Simulation summary

formula, space group, case, functional, result
Dy2V2O7, Fd-3m, temperature: 300, Boltzmann equation in r²SCAN+U, r2SCAN+U average phonon linewidth-to-frequency ratio at room temperature 11.2 %
ErSrBaSbO₆, Cm, -, r²SCAN+rVV10, cell volume per atom 14.3 Å3/atom
Cs4Si4Te3Se7, Cc, -, Boltzmann equation in r²SCAN+rVV10, "wave-like tunneling fraction of the lattice thermal conductivity at room temperature from r2SCAN with van der Waals corrections 54 %; lattice thermal conductivity anisotropy ratio κ_max/κ_min at room temperature (BTE, r2SCAN) 1.73; lowest directional κL at room temperature (r2SCAN, phonon BTE) 0.17 W/mK; mode-averaged phonon linewidth normalized by frequency at room temperature in r2SCAN with van der Waals corrections 4.3 %; isotropic average of the lattice thermal conductivity tensor at room temperature (Boltzmann transport, r2SCAN meta-GGA) 0.23 W/mK"
copper tantalum selenide, P4̄3m, -, B3LYP, magnetization M 0.00 μ_B/atom
Zn₂Ag₂GeSiTe₆, P2₁, -, r2SCAN meta-GGA, compression modulus 26 GPa
NaSiC₂, F4̄3m, -, r2SCAN meta-GGA, magnetization M 0.00 μ_B/atom
AuSbTe, P3m1, -, PBEsol with the coupling to phonons, electronic heat capacity coefficient γel 4.92 mJ/(mol K²)
Sc5S4Cl2, R-3m, -, r2SCAN meta-GGA, compression modulus 39 GPa